Computed values

Formula	System	Functional	Remark	Result
bcc chromium(110)/cubic iridium triphosphide (110) contact	-	r²SCAN+rVV10 with HSE06 band edges	this method failed a lab check: a barrier's change between two metals on one substrate	electron injection barrier 0.88 eV; hole injection barrier -0.19 eV
Fm-3m Cu(100) on Fm-3m CaTe(100)	-	r²SCAN+rVV10 with HSE06 band edges	this method failed a lab check: a barrier's change between two metals on one substrate	electron injection barrier 0.59 eV; hole injection barrier 1.43 eV
nickel monoaluminide (110)–ML tin selenide interface	-	r²SCAN+rVV10 with HSE06 band edges	this method failed a lab check: a barrier's change between two contacts, against spectra	electron injection barrier 0.804 eV; hole injection barrier 0.741 eV
trigonal CaMg2Sb2(0001) with a cubic SrMg(110) overlayer	-	r²SCAN+rVV10	this method failed a lab check: work of separation	work of separation 0.89 J/m2
monolayer zirconium diselenide stacked on monolayer Mo0.75W0.25Se2	-	r²SCAN+rVV10 with HSE06 band edges	-	conduction band lineup (ZrSe2 measured from Mo0.75W0.25Se2) -1.131 eV
NiAs2 on c-BN(110)	-	r²SCAN with HSE06 band edges	this method failed its lab check	electron injection barrier 3.41 eV; hole injection barrier 2.37 eV
InGaP2(110)/yttrium antimonide interface	-	r²SCAN with HSE06 band edges	this method failed a lab check: a barrier's change between two contacts on one III–V crystal; this method failed a lab check: a barrier's change between two nitrides or other such compounds on Si or Ge	electron injection barrier 0.94 eV; hole injection barrier 0.79 eV
AlGaAs2(110)/nickel monosilicide interface	-	r²SCAN	-	interfacial energy σ 1.30 J/m2
hexagonal potassium arsenide (10-10) with a cubic calcium(111) overlayer	-	r²SCAN+rVV10	-	shortest distance across the interface 2.83 angstrom; interface dipole barrier 1.34 eV
Si-ended lanthanum oxyorthosilicate (010) covered by iridium(001)	-	r²SCAN+rVV10	-	equilibrium interface separation d_eq 1.98 angstrom
hexagonal lanthanum(0001) with a bcc niobium(110) overlayer	-	r²SCAN+rVV10	-	work of separation 2.68 J/m2; shortest distance across the interface 2.86 angstrom; V_CPD 1.35 eV
O interstitial at the B-type CoSi2(111)/Si(111) interface	1.95×10¹⁴ per cm²	r²SCAN	the contact is strongly strained; an idealized interface; this method failed its lab check	energy of an interstitial in Si away from the interface, relative to the main interface site -0.04 eV; E(interstitial at interface) − E(main interface site) 0.00 eV; ΔE (interstitial in CoSi2 interior minus main interface site) 1.16 eV